Simulation summary

Formula; Space group; Method; Remark; Highest phonon wavenumber at q = 0 (without LO–TO splitting) [cm⁻¹]
tetragonal LaZnRhGe2; I-4m2, no. 119; PET-OMat-S (machine-learned potential); without LO-TO splitting; 205